Simulation summary

Calculations on Co4N in Pm-3m with PBEsol+DMFT yield a largest lasting moment of a d shell in the paramagnet of 1.705 μB and a largest instantaneous moment of a d shell of 1.906 μB.
Calculations on monoclinic F6PdTa in C2/m, monoclinic with PBEsol+DMFT yield a largest lasting moment of a d shell in the paramagnet of 0.956 μB and a largest instantaneous moment of a d shell of 1.000 μB.
Calculations on W2CoNi4Cu in P4/mmm with PBEsol+DMFT yield a largest lasting moment of a d shell in the paramagnet of 0.302 μB, a largest instantaneous moment of a d shell of 1.492 μB and a mass enhancement of the quasiparticles of 1.211.
With PBEsol+DMFT, we obtain for Mn8Te3Se5 in Cm (on the lattice of Zn8Te3Se5) a largest lasting moment of a d shell in the paramagnet of 4.296 μB and a largest instantaneous moment of a d shell of 4.357 μB.
Calculations on trigonal S2Se4V2W in P3m1, trigonal (+4.5% shear strain between [11-20] and [1-100]) with PBEsol+DMFT yield a largest lasting moment of a d shell in the paramagnet of 0.566 μB, a largest instantaneous moment of a d shell of 1.868 μB and a mass enhancement of the quasiparticles of 1.567.
With PBEsol+DMFT, we obtain for AgFe2SbTe4 in Aem2 (remark: not the ground state) a largest lasting moment of a d shell in the paramagnet of 2.836 μB and a largest instantaneous moment of a d shell of 2.934 μB.
With PBEsol+DMFT, we obtain for trigonal Ni2Rh7 in P-31m, trigonal a largest lasting moment of a d shell in the paramagnet of 0.245 μB, a largest instantaneous moment of a d shell of 1.312 μB and a mass enhancement of the quasiparticles of 1.415.
Calculations on TaRhAl5 in P4/mmm with PBEsol+DMFT yield a largest lasting moment of a d shell in the paramagnet of 0.000 μB, a largest instantaneous moment of a d shell of 1.067 μB and a mass enhancement of the quasiparticles of 1.006.
Calculations on trigonal Ba3Nb2O9Sn in P-3m1, trigonal (+1% biaxial strain in the (10-10) plane) with PBEsol+DMFT yield a largest lasting moment of a d shell in the paramagnet of 0.410 μB, a largest instantaneous moment of a d shell of 1.505 μB and a mass enhancement of the quasiparticles of 1.432.
Calculations on tetragonal Co4Mn3Si in I4/mmm, tetragonal with PBEsol+DMFT yield a largest lasting moment of a d shell in the paramagnet of 3.262 μB and a largest instantaneous moment of a d shell of 3.482 μB.
With PBEsol+DMFT, we obtain for orthorhombic Pt3V2 in Immm, orthorhombic a largest lasting moment of a d shell in the paramagnet of 0.379 μB, a largest instantaneous moment of a d shell of 1.948 μB and a mass enhancement of the quasiparticles of 1.347.
Calculations on orthorhombic Al3NbRu4 in Cmmm, orthorhombic with PBEsol+DMFT yield a largest lasting moment of a d shell in the paramagnet of 0.040 μB, a largest instantaneous moment of a d shell of 1.665 μB and a mass enhancement of the quasiparticles of 1.128.
With PBEsol+DMFT, we obtain for tetragonal VW8 in I4/mmm, tetragonal (+5.4% shear strain between [100] and [001]) a largest lasting moment of a d shell in the paramagnet of 0.067 μB, a largest instantaneous moment of a d shell of 1.777 μB and a mass enhancement of the quasiparticles of 1.036.
With PBEsol+DMFT, we obtain for cubic Ni7Rh in Fm-3m, cubic a largest lasting moment of a d shell in the paramagnet of 0.433 μB, a largest instantaneous moment of a d shell of 1.225 μB and a mass enhancement of the quasiparticles of 2.134.
With PBEsol+DMFT, we obtain for tetragonal Co5Ni4 in I4/mmm, tetragonal (+0.75% shear strain between [001] and [110]) a largest lasting moment of a d shell in the paramagnet of 0.949 μB, a largest instantaneous moment of a d shell of 1.653 μB and a mass enhancement of the quasiparticles of 2.415.
With PBEsol+DMFT, we obtain for orthorhombic MgMn3SeTe3 in Amm2, orthorhombic (remark: not the ground state) a largest lasting moment of a d shell in the paramagnet of 4.848 μB and a largest instantaneous moment of a d shell of 4.863 μB.
With PBEsol+DMFT, we obtain for cubic Pt3V in Pm-3m, cubic (+2% biaxial strain in the (001) plane) a largest lasting moment of a d shell in the paramagnet of 1.331 μB, a largest instantaneous moment of a d shell of 2.206 μB and a mass enhancement of the quasiparticles of 2.059.
Calculations on tetragonal Br4Cl2Ga2Pd in I4/mmm, tetragonal with PBEsol+DMFT yield a largest lasting moment of a d shell in the paramagnet of 0.019 μB and a largest instantaneous moment of a d shell of 1.021 μB.
Calculations on tetragonal Ba2CuFeO3S in P4/nmm, tetragonal (on the lattice of Sr2CuFeO3S) with PBEsol+DMFT yield a largest lasting moment of a d shell in the paramagnet of 4.596 μB and a largest instantaneous moment of a d shell of 4.633 μB.
Calculations on tetragonal Hf2InV in P4/mmm, tetragonal with PBEsol+DMFT yield a largest lasting moment of a d shell in the paramagnet of 0.899 μB, a largest instantaneous moment of a d shell of 2.022 μB and a mass enhancement of the quasiparticles of 1.597.
Calculations on monoclinic CaCuO2 in P21/m, monoclinic (at 4 GPa) with PBEsol+DMFT yield a largest lasting moment of a d shell in the paramagnet of 0.845 μB and a largest instantaneous moment of a d shell of 0.936 μB.
With PBEsol+DMFT, we obtain for Nb2MoWS8 in Pmm2 a largest lasting moment of a d shell in the paramagnet of 0.140 μB, a largest instantaneous moment of a d shell of 1.745 μB and a mass enhancement of the quasiparticles of 1.083.
With PBEsol+DMFT, we obtain for trigonal ClO6RhSr in P312, trigonal a largest lasting moment of a d shell in the paramagnet of 0.000 μB and a largest instantaneous moment of a d shell of 1.082 μB.
Calculations on monoclinic As4Nb3Te4V in C2, monoclinic (at 8 GPa) with PBEsol+DMFT yield a largest lasting moment of a d shell in the paramagnet of 1.362 μB, a largest instantaneous moment of a d shell of 2.232 μB and a mass enhancement of the quasiparticles of 1.683.
With PBEsol+DMFT, we obtain for tetragonal CoRhTi4 in P4/mmm, tetragonal a largest lasting moment of a d shell in the paramagnet of 0.307 μB, a largest instantaneous moment of a d shell of 1.645 μB and a mass enhancement of the quasiparticles of 1.309.
With PBEsol+DMFT, we obtain for CrFe5Al2 in I4/mmm (-1.2% uniaxial strain along [001]) a largest lasting moment of a d shell in the paramagnet of 1.948 μB and a largest instantaneous moment of a d shell of 2.400 μB.
With PBEsol+DMFT, we obtain for orthorhombic CFeY2 in Immm, orthorhombic (+1% biaxial strain in the (001) plane) a largest lasting moment of a d shell in the paramagnet of 0.742 μB, a largest instantaneous moment of a d shell of 1.906 μB and a mass enhancement of the quasiparticles of 1.714.
Calculations on cubic LuRuZn4 in F-43m, cubic with PBEsol+DMFT yield a largest lasting moment of a d shell in the paramagnet of 0.192 μB, a largest instantaneous moment of a d shell of 1.446 μB and a mass enhancement of the quasiparticles of 1.146.
Calculations on trigonal Hg2Mn2SeTe3 in P3m1, trigonal (on the lattice of Hg2Zn2SeTe3) with PBEsol+DMFT yield a largest lasting moment of a d shell in the paramagnet of 4.278 μB and a largest instantaneous moment of a d shell of 4.334 μB.
Calculations on inverse Heusler FeGaTi2 in F-43m, cubic with PBEsol+DMFT yield a largest lasting moment of a d shell in the paramagnet of 0.512 μB, a largest instantaneous moment of a d shell of 1.822 μB and a mass enhancement of the quasiparticles of 1.400.
With PBEsol+DMFT, we obtain for Pd2BiTe in P-6m2 a largest lasting moment of a d shell in the paramagnet of 0.019 μB, a largest instantaneous moment of a d shell of 0.705 μB and a mass enhancement of the quasiparticles of 1.022.
With PBEsol+DMFT, we obtain for trigonal CoGaO6Sr in P312, trigonal (on the lattice of SrIrGaO6) a largest lasting moment of a d shell in the paramagnet of 1.741 μB and a largest instantaneous moment of a d shell of 2.333 μB.